DFT results

TiFeSn (space group F-43m) by r²SCAN (remark: the magnetic order is undecided) → total magnetic moment per atom 0.52 μB/atom
B2F14TaY (space group P422) by r²SCAN → total magnetic moment per atom 0.00 μB/atom